Computed values

ThTiO4 (space group I41/a) by r2SCAN => high-frequency dielectric constant 4.80, min ω_opt(Γ) 112 cm^-1, highest phonon frequency at Γ with the non-analytical term correction 812 cm^-1, average frequency ω_avg of the polar lattice vibrations 190 cm^-1
YBiCu2S4 (space group P3m1) by r2SCAN => average sound velocity vm 2.70 km/s, longitudinal sound velocity along the fastest direction 5.00 km/s, minimum sound velocity over all directions 1.91 km/s, polycrystalline acoustic impedance 25.7 MRayl, Cahill's glass limit of the phonon thermal conductivity at 300 K 0.65 W/mK